{"formula": "cubic F6MoSiTl2", "sg": "Fm-3m", "xc": "r2SCAN+U", "magnetic moment [μB per atom]": 0.0}
{"formula": "monoclinic C2Cd3I4Se2", "sg": "Pm", "xc": "HSE", "calculated electronic band gap [eV]": 2.7}
{"formula": "Y3ScO4Br4", "sg": "Amm2", "xc": "vdW-DF3-opt2", "formation energy from the elements [eV atom⁻¹]": -3.0}
{"formula": "MgSnN2", "sg": "P4/mmm", "case": "no spin", "xc": "r²SCAN", "formation energy from the elements [eV atom⁻¹]": -0.3}